{"formula": "La-for-Hf substitution in the TiN(001)/a-HfO2/TiN(001) stack", "case": "5.4 Å from the electrode's outer plane at interface 1, in the amorphous HfO2, at a site bonded to 6 O, 8.6×10¹³ per cm²", "xc": "HSE06 hybrid DFT", "remark": "one site in one model", "stable charge state for EF at the electrode Fermi level [e]": -1, "defect-induced gain in Bader electrons of the electrode": -0.43, "shortest bond length of the La atom, to O [Å]": 2.300, "Q_Bader(La) [e]": 2.19}